DFT results

bixbyite In2O3, germanium–fluorine defect pair (Ge_In–F_i), charge 0, on the In site with 6 O at 2.18 Å by DFT (r2SCAN) → Bader charge on a single In atom at 4.3 Å from the defect centre 1.98 e, Bader charge on a single In atom at 5.6 Å from the defect centre 1.94 e
reaction Rh(Me-amd)(CO)* → Rh(Me-amd)* + CO* on Si-terminated MnP-type RhSi(011) (axes b < a < c), Me-amd: N,N'-dimethylacetamidinate by harmonic transition-state theory on RPBE//rev-vdW-DF2 → 200 °C forward rate constant, log10(k/s⁻¹) 0.2, 300 °C forward rate constant, log10(k/s⁻¹) 2.3, 400 °C forward rate constant, log10(k/s⁻¹) 3.9, base-10 logarithm of the per-site reverse rate constant in s⁻¹ at 300 °C and unit coverages 7.4
gas-phase dissociative electron attachment e⁻ + Se(OH)(OEt) → Se(OH)⁻ + OEt by PBE0-D3(BJ)//ωB97X-D3(BJ) (remark: not checked against measurements; a structure keeps a stray imaginary mode) → thermodynamic threshold (T = 0 K) 0.61 eV
molecular H2 trapped interstitially in an amorphous In/Ga/Zn oxide, In:Ga:Zn = 1:3:6, mean over sites beside voids, Fermi level at the conduction band minimum, against H2 gas by DD-PBE0 (remark: a learned potential made the glass; not checked against measurements) → defect formation energy (DFE) for q = 0, H2 in molecular form 0.13 eV